DFT results

Crystal & Case & Functional & Remark & Result \\
\hline
H-passivated Si(110) & reaction Ga(CH3)3(g) + H* → Ga(CH3)2* + CH4(g) (exchange with a surface group; the two bonds swap partners) at a surface Si atom, slab area 1.25 nm² per cell & transition-state theory on rev-vdW-DF2//r²SCAN+rVV10 & not checked against measurements & log10 of the barrier-crossing rate in s⁻¹ per vacant site from the gas phase at 400 °C and 1 Torr -6.3; log10 of the barrier-crossing rate in s⁻¹ per vacant site from the gas phase at 600 °C and 1 Torr -4.8; log10 of the barrier-crossing rate in s⁻¹ per vacant site from the gas phase at 800 °C and 1 Torr -3.7; log10 of the barrier-crossing rate in s⁻¹ per vacant site from the gas phase at 1000 °C and 1 Torr -3.0; log10 of the first-order rate constant in s⁻¹ for barrier crossing from the adsorbed state at 400 °C 2.9; log10 of the first-order rate constant in s⁻¹ for barrier crossing from the adsorbed state at 600 °C 4.9 \\
α-cristobalite SiO$_2$(101) at a single-silanol coverage of 4.9 groups/nm² & etch step (*O)Si(OH)3 + H2O(g) → *OH + Si(OH)4(g) (H2O breaking the last Si-O back bond, with a neighbouring group of the surface as the proton's relay; once the site has reacted with 2 H2O), supercell cross-section 1.63 nm² & transition-state theory on r²SCAN+rVV10 & this method missed its lab check on barriers & log₁₀ of the barrier-crossing rate (s⁻¹ per free site) from the gas phase at 250 °C and 1 Torr -7.2; log₁₀ of the barrier-crossing rate (s⁻¹ per free site) from the gas phase at 600 °C and 1 Torr -4.0; base-10 logarithm of the first-order rate constant in s⁻¹ for reaction of the adsorbed reactant at 25 °C -13.6; base-10 logarithm of the first-order rate constant in s⁻¹ for reaction of the adsorbed reactant at 250 °C -2.7; base-10 logarithm of the first-order rate constant in s⁻¹ for reaction of the adsorbed reactant at 600 °C 3.0 \\
(2×1) phase of H-covered Si(001) & reaction Si2H6(g) + H* → Si2H5* + H2(g) (exchange with a surface group; the molecule's Si atom gives one of its own H atoms to the leaving group, and takes the surface's) at a surface Ge atom next to Si, periodic surface cell, 2.36 nm² & transition-state theory on ωB97M-V//r²SCAN+rVV10 with a CCSD(T) cluster correction & not checked against measurements & log10 r (r in s⁻¹ per free site), from the gas phase at 1 Torr and 400 °C -11.0; log10 r (r in s⁻¹ per free site), from the gas phase at 1 Torr and 600 °C -7.5; log10 r (r in s⁻¹ per free site), from the gas phase at 1 Torr and 800 °C -5.3; log10 r (r in s⁻¹ per free site), from the gas phase at 1 Torr and 1000 °C -3.8; log₁₀ of the first-order rate constant for reaction from the adsorbed state, in s⁻¹, at 400 °C -3.6; log₁₀ of the first-order rate constant for reaction from the adsorbed state, in s⁻¹, at 600 °C 0.4 \\
Ge(001)-(2×1) with all other surface sites capped by Cl & reaction Ge2H6(g) → GeH3* + GeH3* (dissociative adsorption) at the two atoms of one dimer (bare Ge and bare Ge), periodic surface cell, 2.56 nm² & transition-state theory on RPBE//r²SCAN+rVV10 & r2SCAN+rVV10 missed its lab check on barriers; a lower path may exist & log10 r (r in s⁻¹ per free site), from the gas phase at 1 Torr and 300 °C -7.8; log10 r (r in s⁻¹ per free site), from the gas phase at 1 Torr and 400 °C -6.4; log10 r (r in s⁻¹ per free site), from the gas phase at 1 Torr and 500 °C -5.3 \\